{"compound": "α-Al₂O₃", "space_group": "R3̄c, No. 167", "system": "point defect Ca_Al, charge +1, spin 1, about C1 symmetry, nucleus: Al with 6 O at 1.85 to 1.97 Å, 1.87 Å from the atom with the most spin", "method": "DD-PBE0 on HSE06 geometries", "remark": "the isotropic part lacks core polarization", "²⁷Al isotropic hyperfine coupling constant [MHz]": -6.19, "²⁷Al dipolar hyperfine coupling b (A∥ = a_iso + 2b) [MHz]": 0.36}
{"compound": "wurtzite AlN", "space_group": "P63mc", "system": "Si on Al's site next to interstitial N, charge +1, spin 1/2, about Cs symmetry, nucleus: Al with 4 N at 1.86 to 1.88 Å, 2.9 Å from the atom with the most spin", "method": "r²SCAN on HSE06 geometries", "remark": "the isotropic part lacks core polarization", "²⁷Al isotropic hyperfine coupling constant [MHz]": -14.4, "²⁷Al dipolar hyperfine coupling b (A∥ = a_iso + 2b) [MHz]": 0.40}